Q: What does rev-vdW-DF2 give for a sheet of CuBr2 in C2/m (3 layers)?
A: The cleavage energy is 0.26 J/m2.

Task: estimate the PET-OMat-S (machine-learned potential) result for Nb at the vanadium position in V₄Al₅ intermetallic in I4/mmm, No. 139 (1/12 substitution).
Answer: substitution energy -0.12 eV

Task: estimate the hybrid DFT (HSE06) result for a neutral vacant Cl site in KCu₂BiCl₆ (potassium copper bismuth chloride) in P1̄, No. 2 (30-site supercell).
Answer: calculated widest gap near the Fermi level 1.900 eV, calculated gap between filled and empty levels 1.900 eV, net spin moment of the cell 1 μB and largest spin moment on one atom 0.407 μB

Q: What does DFT-PBEsol give for the (110) surface of CuSnSb in F-43m (6.9 Å film) (remark: doubtful)?
A: The work function is 4.35 eV.

Q: What does DFT (LDA) give for a (100)-oriented surface of YRh₂Zn₂ intermetallic in P4/mbm, No. 127 (10.8 Å thick layer) (remark: doubtful: it includes the strain energy of another functional's geometry)?
A: The surface energy is 2.36 J/m2.

Q: What does MS-B86bl give for Lu substituting for Y in Mg3YPd4 in P4/mmm (1 in 4)?
A: The density of states within about 0.4 eV of the Fermi level is 0.393 states/eV per atom.

Task: estimate the BLYP result for a neutral H interstitial in Y2Rh5P2 in P4/mmm (36-atom cell, from the pure elements) (remark: doubtful: it includes the strain energy of another functional's geometry).
Answer: formation energy 0.35 eV

Q: What does DFT (r2SCAN) give for a neutral vacant Cu site (next to 2 Co, 3 Cu and 7 Ni) in CoNi₄Cu₃ intermetallic in P2/m, No. 10 (32-site supercell)?
A: The mean outward shift of the defect site's first shell of neighbours is -0.035 Å and the largest shift of a host atom is 0.073 Å.

Task: estimate the r²SCAN+rVV10 result for S substituting for O (next to 6 Ba) in Ba3NiO4 in R-3c (1 in 16) (remark: doubtful: it includes the strain energy of another functional's geometry).
Answer: substitution energy 2.02 eV

Q: What does r²SCAN+D3(BJ)+SOC give for a (101̄0)-oriented surface of Ag₃In intermetallic in P6₃/mmc, No. 194 (10.2 Å thick layer) (remark: doubtful)?
A: The density of states within about 0.2 eV of the Fermi level is 0.293 states/eV per atom.

Q: What does DFT-PBEsol give for rock-salt USb(001) (18.3 Å thick layer)?
A: The magnetic moment is 1.35 μB/atom.

Q: What does HSE06@PBE give for the (100) surface of Mg2SSe in Pmmn (3.8 Å film)?
A: The ionization potential is 6.05 eV.